DFT results

Hg3S2I2 (Imma) was studied in r2SCAN+rVV10, where its electron DOS mass m<sub>de</sub> equals 0.24 m_e, its conduction band effective density of states N<sub>c</sub> at 300 K equals 3e+18 cm⁻³, its energy separation to the next conduction band equals 0.77 eV, its effective mass (holes) equals 3.5 m_e, its DOS effective mass m*<sub>DOS</sub> (holes) equals 3.8 m_e and its valence-band effective DOS at 300 K equals 1.9e+20 cm⁻³.
Mo2Rh (I4/mmm) was studied in r²SCAN, where its EFG V<sub>zz</sub> (Mo) equals -3.18 ×10²¹ V/m², its EFG asymmetry parameter η at the Mo site equals 0.00, its absolute value of eQV_zz/h at the molybdenum nucleus equals 1.69 MHz, its maximum molybdenum nuclear quadrupole resonance (NQR) frequency equals 0.508 MHz, its EFG V<sub>zz</sub> (Rh) equals -0.64 ×10²¹ V/m² and its EFG asymmetry parameter η at the Rh site equals 0.00.
NpLa<sub>2</sub>NaO<sub>6</sub> (P2<sub>1</sub>/c, No. 14) was studied in r2SCAN+U, where its total magnetic moment per atom equals 0.20 μ_B/atom.
PuLaK<sub>2</sub>Se<sub>4</sub> (P2/m, No. 10) was studied in r2SCAN+rVV10, where its valence-band effective DOS at 300 K equals 1.7e+20 cm⁻³, its energy offset ΔE to the next same-spin valence band equals 0.01 eV and its E<sub>VBM</sub> − E<sub>VBM</sub>(opposite spin) equals 1.15 eV.
Within r2SCAN+rVV10, chalcopyrite-type zinc tin antimonide is found to have an energy separation ΔE to the next valence band of 0.00 eV.
Within r2SCAN+rVV10, Ta<sub>2</sub>TiSe<sub>2</sub>S<sub>4</sub> (P3m1, No. 156) is found to have a sulfur 3p band centre (filled states only, Fermi level at zero) of -3.39 eV.
Al<sub>8</sub>TiHf<sub>3</sub> (R3m, No. 160) was studied in r²SCAN, where its Fermi-level density of states equals 0.23 per eV per atom.
Tb<sub>2</sub>CaTe<sub>4</sub> (P2/m, No. 10) was studied in HSE06 (remark: 4f levels left out), where its calculated E<sub>g</sub>^dir equals 1.14 eV, its calculated band gap including spin-orbit coupling equals 0.84 eV and its calculated minimum direct band gap with spin-orbit coupling equals 0.84 eV.
Ti<sub>4</sub>SiC<sub>2</sub>Sb (P-6m2, No. 187) was studied in r²SCAN, where its partial DOS of Ti 3d states at E<sub>F</sub> per eV and Ti atom equals 0.73, its partial DOS of Si 3p states at E<sub>F</sub> per eV and Si atom equals 0.21, its partial DOS of C 2p states at E<sub>F</sub> per eV and C atom equals 0.052, its partial DOS of Sb 5s states at E<sub>F</sub> per eV and Sb atom equals 0.020 and its partial DOS of Sb 5p states at E<sub>F</sub> per eV and Sb atom equals 0.32.
Within r²SCAN, SrIrGeSi2 (I4mm) is found to have a ρλ figure of merit along the worst transport axis of 20.8 ×10⁻¹⁶ Ω m².
C<sub>32</sub>H<sub>22</sub>CuF<sub>2</sub>N<sub>6</sub>S<sub>4</sub> (C2/m, No. 12) was studied in r2SCAN+rVV10, where its electron DOS mass m<sub>de</sub> equals 8.2 m_e, its conduction band effective density of states N<sub>c</sub> at 300 K equals 5.9e+20 cm⁻³, its separation between the lowest conduction band and the next one of the same spin equals 0.53 eV, its E<sub>CBM</sub>(opposite spin) − E<sub>CBM</sub> equals 0.54 eV, its DOS effective mass m*<sub>DOS</sub> (holes) equals 9.2 m_e and its valence-band effective DOS at 300 K equals 7e+20 cm⁻³.
NbRh<sub>3</sub>Sr<sub>8</sub>O<sub>16</sub> (I-42m, No. 121) was studied in r²SCAN, where its plasma frequency ω<sub>p</sub> equals 1.55 eV, its root-mean-square Fermi velocity equals 2.41 ×10⁵ m/s, its ρλ equals 53.7 ×10⁻¹⁶ Ω m², its lowest free-carrier plasma energy equals 0.09 eV, its largest principal plasma frequency equals 1.90 eV and its product of resistivity and electron mean free path along the most favourable axis equals 35.9 ×10⁻¹⁶ Ω m².
Within r²SCAN, WPr<sub>3</sub>O<sub>6</sub>Cl<sub>3</sub> (P6<sub>3</sub>/m, No. 176) is found to have a C<sub>11</sub> of 180 GPa, a C<sub>12</sub> of 71.3 GPa, a C<sub>13</sub> of 56.8 GPa, a C<sub>33</sub> of 223 GPa and a C<sub>44</sub> of 51.5 GPa.
Within r2SCAN+U, double perovskite lanthanum nickel manganese oxide (P2<sub>1</sub>/c, No. 14) is found to have a bulk modulus B<sub>0</sub> of 167 GPa.
hematophanite-type Fe<sub>3</sub>Pb<sub>4</sub>O<sub>8</sub>Br was studied in HSE06, where its calculated energy band gap equals 2.72 eV.
Ag<sub>6</sub>V<sub>2</sub>O<sub>13</sub>As<sub>2</sub> (C2/c, No. 15) was studied in r²SCAN, where its electron DOS mass m<sub>de</sub> equals 4.3 m_e, its conduction band effective density of states N<sub>c</sub> at 300 K equals 2.3e+20 cm⁻³, its energy separation to the next conduction band equals 0.00 eV, its effective mass (holes) equals 14 m_e, its DOS effective mass m*<sub>DOS</sub> (holes) equals 9.0 m_e and its valence-band effective DOS at 300 K equals 6.8e+20 cm⁻³.